Calculated properties

outward diffusion of O at the Si-terminated ZrSi2(021) surface, axes c < a < b, the most weakly bound atom of an adsorbed layer of 9.8 O atoms/nm² (6 per cell), with the others left on the surface, from its most stable site 2.58 to 5.16 Å deep to that up to 2.58 Å deep by r2SCAN+rVV10 on rescaled rev-vdW-DF2 geometries (remark: not checked against measurements) → overall energy barrier without zero-point correction 1.15 eV
hydroxylated α-cristobalite SiO2(101) with 4.9 single silanols per nm², reaction O-WF5* + N2H4 → O-WF4(NHNH2)* + HF (co-reactant's ligand exchange; following O-H* + WF6 → O-WF5* + HF; the grafted W is bonded to one O of the surface), 1.63 nm² cell by r2SCAN+rVV10 (remark: this method missed its lab check on barriers; a higher saddle may lie on the way; a lower path may exist; the path ends above the lowest product, and the step's own rise may be far lower) → overall barrier height, largest energy difference between any state and a later, higher one, counting desorption 1.45 eV
fluorinated α-Al2O3(0001) with 10.2×10¹⁴ F/cm², ligand transfer F* + SnCl4 → Cl* + SnFCl3, which hands Cl to a top Al atom (originally bonded to 2 O and 2 F), 1.37 nm² cell by RPBE//r2SCAN+rVV10 (remark: r2SCAN+rVV10 missed its lab check on barriers; a higher saddle may lie on the way; no saddle was found; the barrier from the intact adsorbed state is unknown; the starting site has a lower form) → maximum energy climb along the path through desorption, from any state to a later one 0.80 eV
inward transport of atomic fluorine at the IrSi (011) facet terminated by silicon, axes b < a < c, the most weakly bound atom of an adsorbed layer of 5.1 F atoms/nm² (4 per cell), with the others left on the surface, from its most stable site on the surface to that up to 2.15 Å deep by r2SCAN+rVV10 on rescaled rev-vdW-DF2 geometries (remark: not checked against measurements; a lower route may have been missed) → overall energy barrier without zero-point correction 5.68 eV